Calculated properties

Formula & System & Theory & Remark & Core-level Zr 3d5/2 binding energy (from the vacuum level of the adsorbate-free surface, calibrated to one measured line) [eV] \\
\hline
hydroxylated m-ZrO₂(1̄11) slab with 4.5 bridge-bonded OH per nm² of surface & surface Zr atom (bonded to 6 O, and to N of the adsorbate; 1.5 Å below the adsorbate-free surface's top heavy atom; one of 2 alike) beside intact adsorbed Sn(NMe2)4, coverage 0.75 per nm² & r2SCAN ΔSCF on r2SCAN+rVV10 geometries & its lab check passed, but had no case like this; its calibration, in a metal, may not carry over; a bond of the surface opens; less sure, as electrons probably drifted into a level that the hole pulls down; less sure for a transition metal in a compound & 186.00 \\